Computed values

LDA gives phosphorus (space group No. 64) (under an applied pressure of 2 GPa) a lowest optical phonon at the zone centre (negative if imaginary) of 58.82 cm⁻¹. MEAM (force field) predicts that NiTi (space group No. 11) (-4.5% isotropic strain within the (010) plane) (remark: doubtful: it relaxed to a cell whose proportions differ from the given one's by over 8%) has a lowest optical phonon at the zone centre (negative if imaginary) of 195.5 cm⁻¹. PET-OMAD-S (machine-learned potential) predicts that Ge<sub>3</sub>S<sub>2</sub>Se (space group No. 164) has a lowest optical phonon at the zone centre (negative if imaginary) of -86.89 cm⁻¹. GGA-PBE gives GeSi<sub>5</sub> (space group No. 156) (under an applied pressure of 2 GPa) a lowest optical phonon at the zone centre (negative if imaginary) of 61.27 cm⁻¹.